Ir (space group Fm-3m), cleavage through a sheet of interstitial C in the (111) plane, 3.91 C per nm² or 1 per 4 primitive cells of the plane, neutral cell, cut between atomic planes 2.22 Å apart; r²SCAN (remark: not checked against measurements); E_seg per C atom (bulk → relaxed cleavage surface, negative values weaken cohesion): -2.22 eV; relaxed (W_sep − W_sep,pure)/W_sep,pure: -27.5 %; relaxed W_sep (total for the two surfaces): 3.65 J/m²
Rh (metallic rhodium) (space group Fm-3m), decohesion at a (111) layer of interstitial carbon atoms, 4.0 C per nm² or 1 per 4 primitive cells of the plane, neutral cell, cut between atomic planes 2.19 Å apart; PBEsol on rescaled r2SCAN geometries (remark: not checked against measurements; may be of another magnetic state); E_seg per C atom (bulk → relaxed cleavage surface, negative values weaken cohesion): -0.63 eV; relaxed (W_sep − W_sep,pure)/W_sep,pure: -8.4 %; relaxed W_sep (total for the two surfaces): 4.50 J/m²